[r²SCAN] YGa3 (Pm-3m), on the lattice of YAl3: Poisson's ratio (Hill) = 0.259, longitudinal sound velocity vl (polycrystalline) = 4.490 km s⁻¹, speed of sound (shear waves, polycrystal) = 2.562 km s⁻¹, Debye temperature from elastic wave velocities = 317.2 K
[r²SCAN] Si2VMo2N5 (R3m), -1.5% uniaxial strain along [0001]: electronic density of states near the Fermi level (within about 0.2 eV) = 0.440 states/eV per atom
[MACE-MPA-0 (machine-learned potential)] Sn4CuAu3 (P-3m1, No. 164): heat of formation = -0.15 eV per atom
[r²SCAN] ZrHf5N6 (P-6m2, No. 187), -1% biaxial strain in the (0001) plane: ε⊥ (normal to the (0001) plane) = 0.427 %
[r²SCAN] Ga2InSc3N6 (P3m1, No. 156) (remark: without LO-TO splitting): maximum zone-center phonon frequency (no LO-TO splitting) = 678 cm⁻¹
[rev-vdW-DF2] MoNbTe4, free-standing 2D crystal: calculated VBM–CBM gap = 0.00 eV
[r²SCAN] SnSi2 (P6/mmm): electronic density of states near the Fermi level (within about 0.2 eV) = 0.513 states/eV per atom, average Fermi velocity = 10.36 10⁵ m/s, energy relative to the P-3m1 phase = 377.6 meV per atom
[LDA] gadolinium oxytelluride (Gd2O2Te) (I4/mmm, No. 139): largest local magnetic moment (spin contribution) = 6.865 Bohr magnetons